Calculated properties

When RuNb₇ (I4/mmm) is calculated with PET-OMat-S (machine-learned potential), the lowest Γ-point phonon frequency excluding acoustic modes (imaginary reported as negative) is 120.5 cm^-1. When WHgO₄ (Cmcm) is calculated with PET-OMAD-S (machine-learned potential), the lowest Γ-point phonon frequency excluding acoustic modes (imaginary reported as negative) is -108.4 cm^-1. We ran MACE-MPA-0+D3(BJ) (machine-learned potential) on S₂As₂O₉ (P2₁/c) (at 2 GPa) and found that its lowest Γ-point phonon frequency excluding acoustic modes (imaginary reported as negative) is 34.47 cm^-1. When PtCo (P4/nmm) is calculated with DFT (PBEsol), the lowest Γ-point phonon frequency excluding acoustic modes (imaginary reported as negative) is 90.54 cm^-1. We ran PET-OMat-S (machine-learned potential) on Ni₃Pt₄W (I4/mmm) and found that its lowest Γ-point phonon frequency excluding acoustic modes (imaginary reported as negative) is 79.93 cm^-1. We ran MACE-MPA-0 (machine-learned potential) on Co₂Fe₃Ti₂ (Cm) and found that its lowest Γ-point phonon frequency excluding acoustic modes (imaginary reported as negative) is 90.41 cm^-1. We ran MACE-MPA-0 (machine-learned potential) on IrFe₂ (Cmcm) (remark: not the ground state) and found that its lowest Γ-point phonon frequency excluding acoustic modes (imaginary reported as negative) is 61.55 cm^-1. When Pt₂Li₇ (P3̄1m) is calculated with MACE-MPA-0 (machine-learned potential), the lowest Γ-point phonon frequency excluding acoustic modes (imaginary reported as negative) is 58.35 cm^-1. We ran r2SCAN+D3(BJ) on C18Br6 (Fdd2) (at 3 GPa) and found that its lowest Γ-point phonon frequency excluding acoustic modes (imaginary reported as negative) is 22.01 cm^-1. When CuIn₅Se₆S₂ (R3m) is calculated with PET-MAD-S 1.6 (machine-learned potential), the lowest Γ-point phonon frequency excluding acoustic modes (imaginary reported as negative) is 43.78 cm^-1. We ran PET-OMat-S (machine-learned potential) on Sn₇Nb₁₀ (P3̄1m) and found that its lowest Γ-point phonon frequency excluding acoustic modes (imaginary reported as negative) is 66.74 cm^-1. We ran HSEsol on Zn₃Sc₂Hf (P4/mmm) and found that its lowest Γ-point phonon frequency excluding acoustic modes (imaginary reported as negative) is 91.02 cm^-1. We ran PET-MAD-S 1.6 (machine-learned potential) on AgRb₂Fr₃SbP (R3m) and found that its lowest Γ-point phonon frequency excluding acoustic modes (imaginary reported as negative) is 16.45 cm^-1. When GeC (P6₃/mmc) (-3.6% uniaxial strain along [0001], other dimensions held) is calculated with GFN1-xTB (tight binding) (remark: doubtful: it relaxed to a cell whose proportions differ from the given one's by over 8%), the lowest Γ-point phonon frequency excluding acoustic modes (imaginary reported as negative) is 21.52 cm^-1. When InAs (P6₃mc) (on the lattice of InSb) is calculated with PET-OMat-S+D3(BJ) (machine-learned potential), the lowest Γ-point phonon frequency excluding acoustic modes (imaginary reported as negative) is 48.13 cm^-1. When NiPtCo₂ (Pmma) is calculated with EAM (force field), the lowest Γ-point phonon frequency excluding acoustic modes (imaginary reported as negative) is 94.43 cm^-1. We ran MACE-MPA-0 (machine-learned potential) on Cu₆Ni₂Co₃Rh (I4/mmm) and found that its lowest Γ-point phonon frequency excluding acoustic modes (imaginary reported as negative) is 90.67 cm^-1. When Al₃CoCu₂ (P4/mmm) is calculated with PET-OMat-S (machine-learned potential), the lowest Γ-point phonon frequency excluding acoustic modes (imaginary reported as negative) is 118.2 cm^-1. When KAuSe2O8 (P-1) is calculated with MACE-MPA-0 (machine-learned potential), the lowest Γ-point phonon frequency excluding acoustic modes (imaginary reported as negative) is 49.00 cm^-1. We ran DFT (PBEsol) on Au₂Lu (P6/mmm) (+3.6% uniaxial strain along [0001], other dimensions held) and found that its lowest Γ-point phonon frequency excluding acoustic modes (imaginary reported as negative) is 45.29 cm^-1. We ran MACE-MPA-0 (machine-learned potential) on ScCsMo2O8 (P-3m1) and found that its lowest Γ-point phonon frequency excluding acoustic modes (imaginary reported as negative) is 26.42 cm^-1. When K₅RbP₂ (P3m1) is calculated with DFT (PBEsol), the lowest Γ-point phonon frequency excluding acoustic modes (imaginary reported as negative) is 51.49 cm^-1. We ran PET-MAD-S 1.6 (machine-learned potential) on HfBaSe₃ (Amm2) and found that its lowest Γ-point phonon frequency excluding acoustic modes (imaginary reported as negative) is 14.33 cm^-1. We ran PBEsol+D3 on MgSnCl6 (R-3) and found that its lowest Γ-point phonon frequency excluding acoustic modes (imaginary reported as negative) is 88.70 cm^-1. When InKPo (P2₁/m) is calculated with DFT (r2SCAN), the lowest Γ-point phonon frequency excluding acoustic modes (imaginary reported as negative) is 31.34 cm^-1. We ran MACE-MPA-0 (machine-learned potential) on AuRbCsBr₄ (Pmmm) and found that its lowest Γ-point phonon frequency excluding acoustic modes (imaginary reported as negative) is 29.36 cm^-1. We ran DFT (PBEsol) on Pd₃Sc₄ (R3̄m) and found that its lowest Γ-point phonon frequency excluding acoustic modes (imaginary reported as negative) is 83.46 cm^-1. When ZnCN2 (P63/mmc) is calculated with DFT-LDA, the lowest Γ-point phonon frequency excluding acoustic modes (imaginary reported as negative) is 32.58 cm^-1. When GaNiHf₄ (P4/mcc) is calculated with SevenNet-0 (machine-learned potential), the lowest Γ-point phonon frequency excluding acoustic modes (imaginary reported as negative) is 56.53 cm^-1. We ran PET-MAD-S 1.6 (machine-learned potential) on La₄GeAsTe₂ (P2/m) and found that its lowest Γ-point phonon frequency excluding acoustic modes (imaginary reported as negative) is 58.84 cm^-1. We ran r2SCAN+D3(BJ) on CClN (Pmmn) (at 3 GPa) and found that its lowest Γ-point phonon frequency excluding acoustic modes (imaginary reported as negative) is 93.19 cm^-1. When Al₂Pb₂O₅ (Immm) is calculated with MACE-MPA-0 (machine-learned potential), the lowest Γ-point phonon frequency excluding acoustic modes (imaginary reported as negative) is 28.42 cm^-1.